At the PBE+D3(BJ) level, ordered HfS0.6Se1.4 (space group Cm, #8) shows a formation energy of -1.44 eV/atom. At the DFT-r2SCAN level, ReRu (space group Pm-3m) (remark: doubtful: it includes the strain energy of another functional's geometry) shows a formation energy of 0.55 eV/atom.